Within harmonic transition-state theory on RPBE//rev-vdW-DF2, the decomposition of adsorbed Mo(CH3C(CH2)(CH3)N) to an adsorbed Mo atom and adsorbed CH3C(CH2)(CH3)N on the Si-terminated (110) surface of Mo3Si (remark: the saddle has no imaginary mode on a rigid slab; an earlier saddle may be higher) is found to have a log10 k_f(200 °C) in s⁻¹ of 4.9, a log10 k_f(300 °C) in s⁻¹ of 6.3, a log10 k_f(400 °C) in s⁻¹ of 7.3 and a log10 of the site-normalized backward rate constant in s⁻¹ at unit coverages, 300 °C of 6.3.
Within r2SCAN+rVV10, Ru_3 cluster on the clean α-Al2O3(0001) surface (lowest in energy among the flat-lying isomers) (remark: the flat form isn't level) is found to have a minimum Ru–Ru distance within the cluster of 2.25 Å, a min. distance to a surface oxygen atom of 2.24 Å, an overall charge state of the cluster from Bader charge analysis of -0.06 e, a cluster-projected net spin moment, Hirshfeld scheme of 5.9 μB and a cluster adhesion energy referenced to the unrelaxed gas-phase cluster in its supported shape (positive means bound) of 4.14 eV.
Within HSE06 on r2SCAN geometries, a Ga atom (neighbours O at 1.84, 1.87 and 1.89 Å; H at 1.60 Å; nearest metal Zn at 2.72 Å; 1.6 Å from the defect) at interstitial H (charge -1; as H on metal; nearest metals Ga at 1.6 Å, Zn at 1.8 Å, Zn at 2.9 Å, Ga at 3.1 Å and Zn at 3.5 Å) in non-crystalline InGaZnO4 (remark: such values missed their lab check; a learned potential made the glass; usually not the lowest form at this charge; includes a lasting rearrangement of the glass) is found to have a ⁷¹Ga C_Q of 13.6 MHz and a η (EFG) of 0.67.
polar o-ZrO2 with 18.8% of the cations replaced by Sm and 4.69% of the O sites left vacant as compensation (stress-free, Zr26Sm6O61 SQS supercell, one configuration) was studied in r2SCAN+rVV10 (remark: the polar phase is strongly distorted), where its mean q_B(Sm) equals 2.20 e, its mean q_B(Zr) equals 2.68 e and its mean q_B(O) equals -1.36 e.
a single Mo atom adsorbed on Cu(111) was studied in r2SCAN+rVV10, where its minimum adatom–Cu distance in the ground-state adsorption geometry equals 2.57 Å, its height above the topmost atom of the clean surface at the most stable adsorption site equals 2.09 Å, its Bader charge at the preferred adsorption site equals 0.40 e, its adatom local spin magnetic moment, magnitude, by Hirshfeld analysis at the energetically most favorable site equals 4.28 μB and its hcp-site energy referenced to the fcc site equals 0.011 eV.
Within PBE0-D3(BJ), the gas-phase reaction Rh(EtCp)(CO)2 + NH3 → Rh(NH2)(CO)2 + EtCpH is found to have a magnitude of the imaginary vibrational frequency at the first-order saddle point of 241 cm-1, a d(N-H) of the breaking bond in the transition state of 1.692 Å, a d(Rh-C) of the breaking bond in the transition state of 3.309 Å, a R_TS(C-H) for bond formation of 1.174 Å and a R_TS(Rh-N) for bond formation of 2.049 Å.
a 2-atom Ni cluster on a free monolayer of MoS2, with one top S in 16 missing (lowest form found, unreacted with the surface) was studied in rev-vdW-DF2 (remark: the same calculation in r2SCAN+rVV10 missed its lab check), where its energy per atom above the bulk-metal reference equals 1.03 eV.
Within r²SCAN, the CsCl-type RuAl Σ3 (112)[1-10] symmetric tilt boundary with Al replacing Ru (boundary loaded with 1.15 solute atoms per nm²) is found to have a minimum Al–Ru separation of 2.51 Å, a smallest distance between two Al atoms of 2.64 Å, a Bader charge of the Al solute of 1.28 e and a grain boundary expansion relative to the clean boundary, measured along the boundary normal of 0.01 Å.
Within B3LYP-D4/C-PCM, the first transition state in the aqueous cleavage of the Si-Si bond of SiH(OSiH3)2-SiH3 (a cluster model of silicon's native oxide) by OH⁻ (3 further explicit waters, etchant at 1 mol/L, associative path; at this point: Si-O forms and H transfer) is found to have a r(Si–Si_leaving) of 2.338 Å, an absolute value of the imaginary frequency of 692 cm-1, a Si-O distance (forming bond) of 2.621 Å and a ∠(forming bond, bond to LG) of 74 °.
a pair of neutral Sn and La atoms in vacuum (lowest electronic state found, unrestricted calculation) was studied in scalar-relativistic r2SCAN, where its number of unpaired electrons (n_α − n_β) at r = 0.35 Å equals 1, its number of unpaired electrons (n_α − n_β) at r = 0.4 Å equals 1, its number of unpaired electrons (n_α − n_β) at r = 0.45 Å equals 1, its number of unpaired electrons (n_α − n_β) at r = 0.5 Å equals 1, its number of unpaired electrons (n_α − n_β) at r = 0.8 Å equals 3 and its number of unpaired electrons (n_α − n_β) at r = 0.9 Å equals 5.
Within transition-state theory on HSE06-D3(BJ)//r2SCAN+rVV10, the reaction Ge2H6(g) → GeH3* + GeH3* (dissociative adsorption) at the two atoms of one dimer (bare Si and bare Si) on otherwise H-covered Si(001)-2×1, with one C atom just under the site (2.36 nm² cell) (remark: r2SCAN+rVV10 missed its lab check on barriers; a lower path may exist) is found to have a log10(rate/s⁻¹) per free site from the gas at 1 Torr, 400 °C of 1.1, a log10(rate/s⁻¹) per free site from the gas at 1 Torr, 600 °C of 1.2, a log10(rate/s⁻¹) per free site from the gas at 1 Torr, 800 °C of 1.3, a log10(rate/s⁻¹) per free site from the gas at 1 Torr, 1000 °C of 1.4, a log10 of the rate constant in s⁻¹ from the adsorbed state at 400 °C of 6.8 and a log10 of the rate constant in s⁻¹ from the adsorbed state at 600 °C of 8.0.
Within DD-PBE0, oxygen vacancy in amorphous In–Ga–O (In:Ga = 3:1) (remark: a learned potential made the glass; not checked against measurements) is found to have a standard deviation across samples of the long-range diffusion barrier starting from the lowest-energy site, charge +2 of 0.23 eV.